HfFe4Ge6 in I-42m | PET-OMat-S (machine-learned potential) | polycrystalline shear modulus in the Voigt-Reuss-Hill approximation: 84.74 GPa | isotropic Young's modulus in the Voigt–Reuss–Hill (VRH) scheme: 213.8 GPa | C11: 283.2 GPa | C12: 53.06 GPa | C13: 99.97 GPa | C33: 273.6 GPa
AgPd8Zn2 (010) surface in Immm, 10.3 Å thin film | r2SCAN | E_vac − EF: 4.83 eV
At2FLa in R3m, S_At center (site 1 of 2), sublattice concentration 1/14 | rVV10 | energy of substitution: 0.97 eV
AsGaIn2P2 in Cm, V_In^{0} center (site 4 of 4), 36-atom supercell | r2SCAN (remark: doubtful: the moment doesn't fit the electron count, so bands are partly filled on this k-mesh) | calculated largest Eg near the Fermi energy: 0.516 eV | calculated energy of the lowest unoccupied state relative to the highest occupied state: 0.000 eV
YCuOSe in P4/nmm, (100) surface, 7.7 Å film | r2SCAN+D3(BJ)-ATM | calculated smallest direct gap: 1.390 eV; vs measured: bulk YCuOSe (tetragonal, P4/nmm): optical gap = 2.58 eV (powder, direct, diffuse reflection)
LaNi2Zn5 (010) surface in Immm, 3.6 Å thin film | r2SCAN+rVV10 | E_vac − EF: 3.69 eV
HfS2SnTe2 in Imma, Sb_Te center, sublattice concentration 1/8 | PBEsol | lattice constant a: 7.645 Å | lattice constant b: 7.727 Å | c-axis lattice parameter: 10.72 Å | average nearest-neighbor distance at the 3-coordinate dopant site: 2.959 Å | volumetric strain based on volume per atom: -1.052 %
BiCa2MnO6 (010) surface in C2/m, 8.3 Å thin film | HSE06 (remark: not the ground state) | E_vac − EF: 5.42 eV
AsP in P2/m, 2D form, 1-layer | optB88-vdW | ionization energy: 5.81 eV
B3LiN6Sr4 in Im-3m, V_Sr^{0} center, 28-atom cell, μi = μi(pure element) | optB88-vdW (remark: doubtful: it includes the strain energy of another functional's geometry) | ΔEf: 6.55 eV
Mg4Rh2IrAu in C2/m | PBEsol | volume per atom: 15.1 Å^3/atom
C2N4Si in Pn-3m | HSE06 | calculated largest Eg near the Fermi energy: 5.452 eV | calculated energy of the lowest unoccupied state relative to the highest occupied state: 5.452 eV
NbWMo2Si8 in I4/mmm, neutral Si vacancy (next to 1 Mo, 2 Nb, 5 Si and 2 W), 24-atom cell, from the pure elements | SCAN (remark: doubtful: it includes the strain energy of another functional's geometry) | ΔEf: 3.06 eV
MgCdTe2 in R3m, (11-20) surface, 11.4 Å film | LDA | conduction band minimum below the vacuum level: 3.86 eV
H4O4P2Zn in Pmma, Cl_O center (2-fold site), sublattice concentration 1/16 | optPBE-vdW (remark: doubtful: it includes the strain energy of another functional's geometry) | energy of substitution: 4.35 eV
CuSr2 (010) surface in Pnma, 6.4 Å thin film | PBEsol | surface energy γ: 0.57 J m⁻²
α-PbO2 in Pbcn, Lu substituting for Pb, 1 in 16 | PBEsol | lattice constant a: 5.087 Å | lattice constant b: 5.913 Å | c-axis lattice parameter: 5.466 Å | average nearest-neighbor distance at the 6-coordinate dopant site: 2.209 Å | volumetric strain based on volume per atom: -0.125 %
S4SnTi in I-4, Ga_Ti center, sublattice concentration 1/5 | r2SCAN | lattice constant a: 5.589 Å | c-axis lattice parameter: 10.17 Å | average nearest-neighbor distance at the 4-coordinate dopant site: 2.278 Å | volumetric strain based on volume per atom: -1.472 %
ScBi2InO6 in R3, Pb substituting for Bi (site 2 of 2), 1 in 8 | HSE06 | calculated largest Eg near the Fermi energy: 2.590 eV | calculated energy of the lowest unoccupied state relative to the highest occupied state: 1.131 eV | total magnetic moment per cell: 1 Bohr magnetons | highest spin moment of any atom: 0.199 Bohr magnetons
titanium(II) sulfide (100) surface in I4_1md, 11.2 Å thin film | r2SCAN+D3(BJ)-ATM | surface energy γ: 2.23 J m⁻²
layered hexagonal MgMoN2, Ag_Mo center, sublattice concentration 1/8 | PBEsol (remark: doubtful: the moment doesn't fit the electron count, so bands are partly filled on this k-mesh) | total magnetic moment per cell: 1.749 Bohr magnetons | highest spin moment of any atom: 0.301 Bohr magnetons
BiP4S4Sb3 in P1 | r2SCAN+D3(BJ) | average electron effective mass: 0.32 m₀
Br4Cs2F2Ir in C2/m, Al_Ir center, sublattice concentration 1/4 | vdW-DF2 | total magnetic moment per cell: 3.99 Bohr magnetons | highest spin moment of any atom: 0.839 Bohr magnetons
LaRh6Se8 in R-3, C_i^{0} center, 30-atom supercell | HSE06 | density of states N(E) averaged over approximately EF ± 0.4 eV: 0.254 states/eV per atom
ordered In0.5Ga0.5As (100) surface in P-4m2, 10.4 Å thin film | AM05 | conduction band minimum below the vacuum level: 3.92 eV
Ga2La3Rh18Si10 in C2, pair in the close arrangement | r2SCAN | lattice constant a: 10.40 Å | lattice constant b: 12.17 Å | c-axis lattice parameter: 8.018 Å | minimum Ga–Ga separation: 2.700 Å
BiCsNa2 (10-10) surface in P-3m1, 9.7 Å thin film | HSE06 | conduction band minimum below the vacuum level: 1.80 eV
Sr2CoOsO6 in I4/m, (100) surface, 5.5 Å film | r2SCAN | net magnetization: 0.50 μ_B/atom
Pd2Se3 in Pbcn, (010) surface, 9.8 Å film | r2SCAN | surface energy γ: 0.61 J m⁻²
ScU3Cu8Si8 in I4mm | PBEsol | calculated electronic band gap: 0.00 eV
N11OSc6Y6 in C2, pair arrangement: intermediate | PBEsol (remark: doubtful: the reference from which the result counts may be unsound) | pair interaction energy E_int (negative values indicate attraction): 0.362 eV
Fe3Mn in I4/mmm | PBEsol+DMFT | largest paramagnetic-state d-shell local moment at long times: 0.860 Bohr magnetons | maximum equal-time d-shell moment: 2.230 Bohr magnetons | effective mass enhancement: 1.968